formula	system	functional	remark	result
alpha-cristobalite SiO$_{2}$ (101) surface carrying 4.9 × 10¹⁴ single silanols/cm²	band of the symmetric C-H stretch of CH3 bonded to Si (3 modes per cell) at the reacting site before the step O-SiMe3* + ZnEt2 → O-ZnEt* + SiMe3Et (earlier: SiMe3(NMe2) binds at O-H and loses NMe2 as HNMe2), in-plane cell area of 1.6 nm²	GGA-PBEsol	such values missed their lab check in r2SCAN+rVV10	intensity-weighted band centre (harmonic) 2945 cm-1
a-HfO$_{2}$ with 6.7 surface OH sites per nm²	band of the bend of OH bonded to two Hf (the 2nd highest in wavenumber of 4 such; one mode per cell) at the reacting site before the step O-H* + HfCl4 → O-HfCl3* + HCl, in-plane cell area of 1.2 nm²	rev-vdW-DF2	such values missed their lab check in r2SCAN+rVV10; one small patch, and a learned potential made the glass	harmonic vibrational wavenumber ν̃ 744 cm-1
fully passivated Si(100)-2×1 with one NH$_{2}$ on each dimer atom along one side of the row and one H on each along the other	band of the symmetric N-H stretch of NH2 bonded to Si (2 modes per cell) at the reacting site before the step N-H* + Hf(NEtMe)4 → N-Hf(NEtMe)3* + HNEtMe, in-plane cell area of 1.2 nm²	r²SCAN+rVV10	-	intensity-weighted band centre (harmonic) 3479 cm-1; Morse-corrected vibrational frequency 3320 cm-1; harmonic wavenumber after deuteration (H → D) 2515 cm-1
β-Si3N4(0001) with 6.0 NH2 and 6.0 NH per nm²	band of the antisymmetric deformation of CH3 bonded to C (mixed with the antisymmetric deformation of CH3 bonded to N; 3 modes per cell) at the reacting site before the step N-Hf(NH2)(NEtMe)2* + NH3 → N-Hf(NH2)2(NEtMe)* + HNEtMe (earlier: Hf(NEtMe)4 binds at N-H and loses NEtMe as HNEtMe, then NH3 replaces the grafted group's NEtMe with NH2, releasing HNEtMe), 1.5 nm² cell	rev-vdW-DF2	such values missed their lab check in r2SCAN+rVV10	intensity-weighted band centre (harmonic) 1430 cm-1